Computed values

[r2SCAN+D3(BJ)-ATM] Zn5S4Te (I-4), neutral H interstitial, 30-atom cell: calculated widest band gap in the vicinity of the Fermi level = 1.246 eV, calculated HOMO-LUMO gap = 0.842 eV
[LDA] SnTeS₄, sheet: calculated widest band gap in the vicinity of the Fermi level = 0.758 eV, calculated HOMO-LUMO gap = 0.758 eV